| crystal | symmetry | system | functional | density of states within about 0.4 eV of the Fermi energy [states/eV per atom] |
|---|---|---|---|---|
| Ba3Au9Sn2 intermetallic | No. 12 | neutral V_Ba center (18-fold site), 28-atom cell | r2SCAN | 0.361 |
| Y2IrIn intermetallic | No. 123 | - | r2SCAN-L | 0.558 |